Simulation summary

r2SCAN predicts that the (001) surface plane of ThCrS₃ in No. 62 (5.8 Å slab) (remark: not the ground state) has an electron affinity (EA) of 4.0 eV.
r2SCAN gives a (100) slab of palladium(IV) fluoride (PdF₄) (thickness ≈ 12 Å, Br substituted for the outermost F) an electron affinity (EA) of 7.7 eV.
LDA predicts that an isolated sheet of SiSbSe₃ has an electron affinity (EA) of 4.4 eV.
r2SCAN predicts that the (100) surface plane of BaAg₂SiSe₂Te₂ in No. 5 (14.7 Å slab) (remark: doubtful: the cells may differ in a second way, such as a distortion that only some of them made, so their differences needn't come from the stated change) has an electron affinity (EA) of 3.9 eV.
r2SCAN+D3(BJ) gives an isolated sheet of ordered ScSBr₀.₅I₀.₅ in No. 25 (layer count 2) (remark: doubtful) an electron affinity (EA) of 4.4 eV.
HSE06 predicts that an isolated sheet of Bi₂Sb₄SeTe₈ (remark: doubtful) has an electron affinity (EA) of 4.3 eV.
r2SCAN gives a (100) slab of Ba₂OHI (roughly 12 angstroms thick, using the ordered phase's crystallographic axes, outermost barium atoms replaced by lead) an electron affinity (EA) of 2.1 eV.
PBEsol gives bromine replacing fluorine (site 1 of 3) in a sheet of In₃SeF₇ (substituted fraction x = 1/21) (remark: doubtful) an electron affinity (EA) of 4.4 eV.
r2SCAN+rVV10 predicts that the (110) surface plane of Ba₂Zr₃O₈ in No. 12 (5.7 Å slab) has an electron affinity (EA) of 1.3 eV.
LDA predicts that the (11-20) surface of KAgF6 in R-3m (3.8 Å film) has an electron affinity (EA) of 8.4 eV.
PBEsol gives the (110) surface plane of ZrNH in No. 216 (7.0 Å slab) an electron affinity (EA) of 2.8 eV.
TASK predicts that the (110) surface plane of B₂PAs in No. 122 (9.8 Å slab) has an electron affinity (EA) of 4.5 eV.
HSE06 gives the (11-20) surface plane of ordered Na₀.₅Li₀.₅BeP in No. 164 (7.3 Å slab) an electron affinity (EA) of 2.8 eV.
PBEsol gives the (100) surface of Ag2GaBS4 in I-4 (8.2 Å film) an electron affinity (EA) of 4.2 eV.
HSE06 predicts that the (0001) surface of Tb2O3 in P-3m1 (5.8 Å film) (remark: doubtful) has an electron affinity (EA) of 2.1 eV.
HSE12 gives the (100) surface plane of KLiZnTe₂ in No. 12 (12.0 Å slab) an electron affinity (EA) of 2.2 eV.
r2SCAN gives the neutral sulfur vacancy (site 3 of 5) in a sheet of Sn₂PtS₅Se (27-site supercell) (remark: doubtful) an electron affinity (EA) of 4.7 eV.
HSE06 predicts that the (010) surface of Fr2Na3I5 in C2/m (7.4 Å film) has an electron affinity (EA) of 1.9 eV.
r2SCAN predicts that the (100) surface plane of Ga₃AlBAs₅ in No. 44 (3.8 Å slab) has an electron affinity (EA) of 3.8 eV.
HSE06 gives the (010) surface plane of Cu₂HfS₃ in No. 11 (3.6 Å slab) an electron affinity (EA) of 3.8 eV.
HSEsol predicts that the (11-20) surface of MgSnO3 in R3c (10.5 Å film) has an electron affinity (EA) of 5.2 eV.
Experiment gives CdF2 (fluorite, Fm-3m) an electron affinity of 4 eV (single crystal, photoemission yield). WC gives the (110) surface plane of cadmium(II) fluoride (CdF₂) in No. 136 (10.8 Å slab) an electron affinity (EA) of 5.5 eV.
r2SCAN predicts that the (010) surface plane of LiSeAsS in No. 8 (13.2 Å slab) has an electron affinity (EA) of 4.4 eV.
r2SCAN gives the (010) surface plane of Ba₂BiNbO₆ in No. 12 (9.0 Å slab) an electron affinity (EA) of 3.4 eV.
mBEEF gives bismuth replacing tellurium in a sheet of Te₂SeO₇ (substituted fraction x = 1/8) an electron affinity (EA) of 8.1 eV.
r2SCAN-L predicts that an isolated sheet of indium sulphide (In₂S₃) in No. 36 (layer count 2) has an electron affinity (EA) of 4.8 eV.
r2SCAN+D4 gives the (11-20) surface of CsHgBiF6 in P312 (12.5 Å film) an electron affinity (EA) of 2.9 eV.
LDA gives the (001) surface of wolframite-type GaTaO4 in P2/c (7.4 Å film) an electron affinity (EA) of 4.2 eV.
N12-SX gives the (010) surface of SnSi3 in Imm2 (6.6 Å film, hydrogen-capped) an electron affinity (EA) of 3.2 eV.
r2SCAN gives the (11-20) surface plane of V₆WO₁₂ in No. 148 (8.9 Å slab) an electron affinity (EA) of 3.6 eV.
HSE06 gives the (001) surface plane of SrAgBi in No. 129 (7.5 Å slab) an electron affinity (EA) of 2.3 eV.
PBEsol predicts that the (100) surface plane of BeHgS₂ in No. 33 (9.6 Å slab) has an electron affinity (EA) of 4.3 eV.